Simulation summary

Task: estimate the SevenNet-l3i5 (machine-learned potential) result for CaCu$_3$Si$_2$ (P6/mmm).
Answer: lowest zone-center optical phonon frequency (negative if imaginary) 101.0 1/cm

Q: What does GGA-PBEsol give for Hf$_4$Zn$_2$Sn$_5$ (P2/m)?
A: The lowest zone-center optical phonon frequency (negative if imaginary) is 43.73 1/cm.